Calculated properties

wurtzite aluminum nitride in #186, nearest-neighbor Zr_Al–Hf_Al pair, q = +1, S = 1/2, approximately C1 symmetry by r²SCAN on HSE06 geometries → total spin population on the Al atoms 0.13 electrons, total spin population on the Hf atoms 0.26 electrons, total spin population on the N atoms 0.30 electrons, total spin population on the Zr atoms 0.31 electrons
alpha-alumina in #167, Ir_Al, net charge +2, spin quantum number 1, approx. C1 local symmetry by HSE → total spin population on the Al atoms 0.03 electrons, total spin population on the Ir atoms 1.22 electrons, total spin population on the O atoms 0.75 electrons
monoclinic HfO2 in P21/c, Al on Hf's site next to Nb on Hf's site, charge -1, spin 1/2, about C1 symmetry by r²SCAN on HSE06 geometries → total spin population on the Al atoms 0.00 electrons, total spin population on the Hf atoms 0.06 electrons, total spin population on the Nb atoms 0.73 electrons, total spin population on the O atoms 0.20 electrons
HZO in #7, nearest-neighbor La_Hf–Al_Zr pair, ferroelectric orthorhombic phase with alternating (001) planes of Hf and Zr, q = -1, S = 1/2, near-C1 symmetry by HSE (remark: this charge is never the stable one) → total spin population on the Al atoms -0.01 electrons, total spin population on the Hf atoms -0.02 electrons, total spin population on the La atoms 0.01 electrons, total spin population on the O atoms 1.02 electrons, total spin population on the Zr atoms 0.00 electrons